DFT results

Sc8Sb4S3(20-1) slab (space group C2/m) by r2SCAN meta-GGA => E_surf 0.54 J m-2
NaKTeO3(0001) slab (space group P-3) by r2SCAN meta-GGA (remark: may be polar) => E_surf 0.55 J m-2
Pa (space group I4/mmm), (321) surface by r2SCAN meta-GGA => E_surf 1.78 J m-2
Ga6Ho(201) slab (space group P4/nbm) by r2SCAN meta-GGA => E_surf 0.77 J m-2
La2O4(11-1) slab (space group C2/m) by r2SCAN meta-GGA => E_surf 0.72 J m-2
tetragonal barium molybdate(VI), (112) slab by r2SCAN meta-GGA => E_surf 0.50 J m-2
SnSi4Te4Se(10-17) slab (space group R3m) by r²SCAN+rVV10 => E_surf 0.42 J m-2
IrFeSr2O6(121) slab (space group P-1) by r2SCAN meta-GGA => E_surf 1.30 J m-2
Zr3TlC2 (space group P63/mmc), (10-11) surface by r2SCAN meta-GGA => E_surf 1.97 J m-2
NaSnN (space group P63mc), (10-11) surface by r²SCAN+rVV10 (remark: may be polar) => E_surf 1.03 J m-2
GaInZnS4(101) slab (space group I-4) by r²SCAN+rVV10 (remark: may be polar) => E_surf 0.70 J m-2
olivine-type calcium thiosilicate(121) slab by r2SCAN meta-GGA => E_surf 0.58 J m-2
In2Y4O(001) slab (space group I4/mmm) by r²SCAN+rVV10 => E_surf 0.89 J m-2
Cu3Y2(010) slab (space group Cmcm) by r2SCAN meta-GGA => E_surf 0.91 J m-2
I3Br (space group P-1), (01-1) surface by r²SCAN+rVV10 => E_surf 0.14 J m-2
Ta6CN2 (space group P-31m), (0001) surface by r2SCAN meta-GGA => E_surf 2.93 J m-2